Computed values

| compound | case | method | remark | result |
|---|---|---|---|---|
| one extra H2O molecule (intact or dissociated into two OH groups) in amorphous In-Ga-Zn-O (In:Ga:Zn = 3:1:1) | mean over sites beside voids, Fermi level at the conduction band minimum, against water vapour | r2SCAN | a learned potential made the glass; not checked against measurements, and a related check on crystals missed; without dispersion | formation energy (charge 0, as two hydroxyls) -1.17 eV; formation energy (charge 0, as a whole molecule) -0.74 eV |
| CHCHCHCHC adsorbed on the Al-terminated (110) surface of γ-TiAl | - | RPBE//rev-vdW-DF2 | the same calculation in rev-vdW-DF2 missed its lab check | formation energy (against CH4(g) and H2(g)) 6.50 eV |
| Ir(cyclo[CCHCHCHCH])(C2H4)2 adsorbed on Ir(211) | - | r²SCAN+rVV10//rev-vdW-DF2 | the same calculation in rev-vdW-DF2 missed its lab check | formation energy (against Ir(s), CH4(g) and H2(g)) 6.38 eV |
| Al(Me-amd)I adsorbed on Al-terminated θ-CuAl2(001) | Me-amd: N,N'-dimethylacetamidinate | RPBE//rev-vdW-DF2 | the same calculation in rev-vdW-DF2 missed its lab check | formation energy (against Al(s), CH4(g), NH3(g), HI(g) and H2(g)) 3.08 eV |